gaseous InMe2(OPh), name: dimethyl(phenoxo)indium | G0W0@ωB97X-D3(BJ)//ωB97X-D3(BJ) | ionization energy of occupied level 1, counted from the highest, degenerate levels grouped: 7.8 eV
Ni substituting for Cu at the (211) twin boundary in θ-CuAl2, substituting on the most compressed Cu site, one solute atom per 0.74 nm² | r2SCAN (remark: not checked against measurements) | energy of the segregated solute minus that of the solute on a substitutional site in bulk CuAl2: 0.01 eV
HfO2 (Pbcn, SG 60) with gadolinium at 6.25% of cation sites, charge neutrality being kept by oxygen vacancies at 1.56% of oxygen sites, in-plane lattice fixed to the polar phase's (111) plane at +3% biaxial strain, most stable orientation of this phase, one Hf30Gd2O63 special quasirandom structure | PBEsol (remark: not checked against measurements; 4f levels left out) | calculated bandgap energy (counting any defect levels): 3.6 eV
Ga-Zn-O in the amorphous phase (Ga:Zn at. ratio 2:1), O atom (bonded to 2 Ga and 2 Zn; 2.20 Å from the defect) at an O vacancy with one H 3.4 Å away (charge +1; as H on metal; the missing O was bonded to 2 Ga and 1 Zn; the metals nearest to the vacant site are Ga at 1.7 Å, Ga at 2.0 Å, Zn at 2.1 Å, Ga at 3.3 Å and Zn at 3.4 Å) | r2SCAN (remark: not checked against measurements; a learned potential made the glass; without the cell's charged background, about 0.2 eV higher per unit of positive charge; with the core hole its sign may differ) | O 1s binding energy shift in the initial-state approximation, relative to the O mean in the pristine film: 1.01 eV | O 1s BE shift (initial state only, same atom, defective minus pristine): 0.67 eV
the aqueous oxidation of the Si-B bond of SiH2(OH)-BH3⁻ (a cluster model of boron-doped silicon) by H2O2 with HF, 3 further explicit waters, etchant at 1 mol/L, its parts already together, one-step oxidation | LC-ωPBE-D3(BJ)/SMD//B3LYP-D4 (remark: this method missed its lab check; another of the molecules may react from a side branch more easily; B3LYP-D4 and ωB97M-V disagree, so the saddle may be misplaced) | activation free energy at 25 °C (largest rise from the reactants or any earlier minimum): 160.5 kJ/mol | log10 k (Eyring, per bond, k in s⁻¹, 25 °C, 1 M preassociated etchant): -15.3
the product complex of the gas-phase reaction Mo(N(CH3)2)4 + cyclo[NHSiH2NHSiH2] → Mo(cyclo[NSiH2NHSiH2])(N(CH3)2)3 + HN(CH3)2, singlet; second reactant: a molecular model of a silazane ring of two Si; surface modeled: silicon nitride | ωB97X-D3(BJ) | H–N distance (bond formed in the reaction): 1.02 Å | Mayer bond order of the H–N bond formed in the reaction: 0.92
Mo(NH2)(HI)I3* → Mo(NH2)I3* + HI* on the Mo/N-terminated β-Mo2N(001) surface | harmonic transition-state theory on optB88-vdW//rev-vdW-DF2 (remark: the same calculation in rev-vdW-DF2 missed its lab check on barriers; the program warned about an electronic state; close to its periodic image, so may depend on the cell's size; only an estimate, as no saddle converged) | 300 °C reverse rate constant per site at unit coverages, log10(k/s⁻¹): 6.6
interstitial H in amorphous In-Ga-Zn oxide (In:Ga:Zn = 2:2:1), 168-atom sample no. 5 | DD-PBE0 + transition-state theory with r2SCAN prefactors (remark: a learned potential made the glass; the activation energy is too high, to judge by measurements) | common logarithm of the pre-exponential diffusion constant D₀ in cm² s⁻¹, charge state +1, 100 to 400 °C: -0.6
Ge atom dissolved interstitially in amorphous Ti42Si8N50, atom relaxed after insertion at the largest voids, unweighted mean over sites | RPBE on r2SCAN geometries (remark: the same calculation in r2SCAN missed its lab check; a learned potential made the glass; an estimate, as the glass settled further at some sites; the glass settled further at some sites; other atoms move most in some hops; single hops understate the barrier to diffusion) | E_sol(TS) of the lowest-barrier hop, ref. bulk Ge: 2.51 eV
4H-SiC in P63mc, Mg on Si's site next to P on C's site, 4H polytype, charge +2, spin 3/2, on the quasi-cubic site of C and the quasi-cubic site of Si, about C3v symmetry, nucleus: C with 4 Si at 1.87 to 1.90 Å, 2.85 Å from the atom with the most spin, mean of 6 alike | HSE06 | A(¹³C) principal value (smallest in magnitude): 1.68 MHz | A(¹³C) principal value (second largest in magnitude): 1.84 MHz | A(¹³C) principal value (largest in magnitude): 8.84 MHz | core polarisation term of the ¹³C isotropic HFCC: -2.59 MHz
OH-functionalized Si(111) surface with one group bonded to each top-layer Si, band of the O-H stretch of weakly hydrogen-bonded OH bonded to Si (mixed with the O-H stretch of OH bonded to Si; one mode per cell) at the reacting site after the step O-H* + SiMe3(NMe2) → O-SiMe3* + HNMe2, cell covering 1.2 square nanometres | r2SCAN+rVV10 (remark: not checked against measurements; an idealized termination; the product may have lower forms) | IR intensity per cell from the dynamic dipole normal to the surface: 12 km/mol
HF2⁻/NH4⁺ etching of the Si-H bond of the SiH(GeH3)2-H cluster (model for SiGe) in water, microsolvated by 3 additional H2O, c(preassociated etchant) = 1 mol/L, associative path | ωB97M-V/SMD//B3LYP-D4 (remark: this method missed its lab check) | activation free energy at 25 °C (largest rise from the reactants or any earlier minimum): 83.4 kJ/mol | log10 k (Eyring, per bond, k in s⁻¹, 25 °C, 1 M preassociated etchant): -1.8